| crystal | case | method | remark | result |
|---|---|---|---|---|
| +2 charge state of the peroxide created when holes self-trap in amorphous InGaZnO$_4$ | localized within a few Å of an O site at the valence band maximum, originally coordinated by two Zn (1.87, 1.90 Å) and one In (2.06 Å) | HISS | a learned potential made the glass; not checked against measurements, and a related check on crystals missed; one site in one model | transition level (+2/0) below E$_c$ 2.38 eV; transition level (+2/0) above E$_v$ 1.07 eV |
| substitutional nitrogen impurity (N_O) in amorphous In-Ga-Zn-O of composition In:Ga:Zn = 2:1:1 | O site with Zn–O = 1.98 Å and In–O = 2.07, 2.15, 2.28 Å before defect formation | DD-PBE0 | a learned potential made the glass; not checked against measurements, and a related check on crystals missed; a single hole may be bound too weakly; one site in one model | donor ionization energy (+1/0) 0.49 eV; acceptor level (0/-1) below E$_c$ 1.43 eV; donor level (+1/0) above E$_v$ 2.61 eV; acceptor ionization energy (0/-1) 1.67 eV |
| an interstitial O2 molecule in amorphous In-Ga-Zn oxide (In:Ga:Zn = 2:1:3) | at a site beside a void where it rests at charge 0 as a triplet O2 molecule, with O bonded to Zn at 2.29 Å, and O bonded to In at 2.55 Å | DD-PBE0 | a learned potential made the glass; not checked against measurements, and a related check on crystals missed; one site in one model | acceptor level (0/-1) below E$_c$ 1.46 eV |
| N on O's site in amorphous In-Zn oxide (In:Zn = 1:3) | at an O site originally bonded to Zn at 1.97 Å, Zn at 1.99 Å, Zn at 2.06 Å, In at 2.22 Å | HISS | a learned potential made the glass; not checked against measurements, and a related check on crystals missed; one site in one model | transition level (+1/-1) below E$_c$ 1.21 eV; transition level (+1/-1) above E$_v$ 1.83 eV |